Calculated properties

| Crystal | System | Theory | Remark | Energy of the reaction-path starting point relative to the neutral dangling bond and H2 at infinite separation [eV] | Energy at the top of the minimum-energy path relative to the unreacted neutral dangling bond and isolated H2 [eV] | ΔE_rxn (separated reactants → separated products) [eV] |
|---|---|---|---|---|---|---|
| a Si dangling bond (backed by three Si) near the interface of SiO2 on Si(001) (model 3) | 0.8 Å into the Si from interface 2, total charge 0, reaction: Si• + H2 → Si-H + H | HISS | one path at one site in one model; the same calculation in HSE06 missed its lab check | 0.26 | 1.30 | 1.09 |